Computed values

Calculations on the (112) surface of Rh2CoSb (space group I4/mmm) (ending in Rh2CoSb over Rh2CoSb) with r2SCAN meta-GGA yield a perpendicular relaxation of the outermost rhodium atoms away from the slab's central plane of -0.15 Å, a perpendicular relaxation of the outermost antimony atoms away from the slab's central plane of 0.15 Å and a perpendicular relaxation of the outermost cobalt atoms away from the slab's central plane of 0.01 Å.

With r2SCAN meta-GGA, we obtain for a (100) slab of fluorite-type AuGa₂ (terminated by a half-occupied layer of Au, with 2 Ga beneath) a perpendicular relaxation of the outermost gold atoms away from the slab's central plane of -0.71 Å.

With r2SCAN meta-GGA, we obtain for a (0001) slab of InTi₄N₃ (space group P6₃/mmc, #194) (terminated by a half-occupied layer of In, with Ti beneath) a perpendicular relaxation of the outermost indium atoms away from the slab's central plane of -0.03 Å.

Calculations on a (101̄1) slab of Ba₃Mn₂PtO₉ (space group R3̄m, #166) (terminated by a half-occupied layer of BaO, with Ba beneath) with r2SCAN+U yield a perpendicular relaxation of the outermost oxygen atoms away from the slab's central plane of -0.23 Å and a perpendicular relaxation of the outermost barium atoms away from the slab's central plane of -0.24 Å.

With r2SCAN meta-GGA, we obtain for the (101) surface of NdBO3 (space group Pnma) (ending in 2 O over Nd) a perpendicular relaxation of the outermost oxygen atoms away from the slab's central plane of -0.08 Å.

With r2SCAN meta-GGA, we obtain for the (100) surface of Zr4ON (space group I41md) (ending in Zr over Zr2ON) a perpendicular relaxation of the outermost zirconium atoms away from the slab's central plane of -0.18 Å.

With r2SCAN meta-GGA, we obtain for the (110) surface of Nb5Ga3 (space group I4/mcm) (ending in half a plane of Ga over 2 Nb) a perpendicular relaxation of the outermost gallium atoms away from the slab's central plane of -0.05 Å.

With r2SCAN meta-GGA, we obtain for a (101̄0) slab of Ni₂Ga (space group P6₃/mmc, #194) (NiGa-terminated, with 2 Ni beneath) a perpendicular relaxation of the outermost nickel atoms away from the slab's central plane of -0.06 Å and a perpendicular relaxation of the outermost gallium atoms away from the slab's central plane of 0.00 Å.

Calculations on the (101) surface of Ba7Bi3O2 (space group I4/mmm) (ending in half a plane of Ba over BaO) with r2SCAN+rVV10 yield a perpendicular relaxation of the outermost barium atoms away from the slab's central plane of -0.05 Å.

Calculations on the (10-11) surface of ScAuAl4Ge2 (space group R-3m) (ending in half a plane of Sc over Al) with r2SCAN meta-GGA yield a perpendicular relaxation of the outermost scandium atoms away from the slab's central plane of -0.48 Å.

Calculations on a (001) slab of SmBO₃ (space group P1̄, #2) (terminated by 2 O, with Sm beneath) with r2SCAN meta-GGA yield a perpendicular relaxation of the outermost oxygen atoms away from the slab's central plane of -0.02 Å.

With r2SCAN meta-GGA, we obtain for the (100) surface of Y3Pt (space group Pnma) (ending in Y over Pt) a perpendicular relaxation of the outermost yttrium atoms away from the slab's central plane of -0.23 Å.

With r2SCAN meta-GGA, we obtain for a (010) slab of double perovskite Sr₂CaTeO₆ (O-terminated, with O and SrO beneath) a perpendicular relaxation of the outermost oxygen atoms away from the slab's central plane of -0.36 Å.

With r2SCAN meta-GGA, we obtain for a (0001) slab of Zr₃O (space group R3̄c, #167) (terminated by a half-occupied layer of O, with 3 Zr beneath) a perpendicular relaxation of the outermost oxygen atoms away from the slab's central plane of -0.32 Å.

Calculations on a (110) slab of ordered Cd₀.₅Zn₀.₅S (space group I4̄2d, #122) (S-terminated, with CdZn beneath) with r2SCAN meta-GGA yield a perpendicular relaxation of the outermost sulfur atoms away from the slab's central plane of 0.12 Å.

Calculations on a (100) slab of MgPdSi (space group P2₁/c, #14) (MgSi-terminated, with Pd beneath) with r2SCAN meta-GGA yield a perpendicular relaxation of the outermost magnesium atoms away from the slab's central plane of -0.17 Å and a perpendicular relaxation of the outermost silicon atoms away from the slab's central plane of 0.04 Å.